We ran r2SCAN+rVV10 on a free-standing (101) slab of polar orthorhombic (Pca21) HfO2 with 8 cation layers (polarization along c, NH3 adsorbed on both sides, 1 per side per 36 Å² surface cell) (remark: not checked against measurements; it may have no barrier to the lower form; only metastable) and found that its average cation–NH2 bond length for 1-fold coordinated NH2 on the positive polar surface is 2.10 Å, its average Bader charge q_B of NH2 attached to 1 cation on the positively polarised face is -0.62 e, its average bond length d_avg of O coordinated to 3 metal atoms at the surface with positive polarization charge is 2.11 Å, its average Bader charge of 3-fold coordinated O on the positive polar surface is -1.31 e, its average M–OH distance for OH bridging 2 metal centers on the P+ side is 2.17 Å and its mean q_Bader of OH bound to 2 cations (P+ surface) is -0.71 e.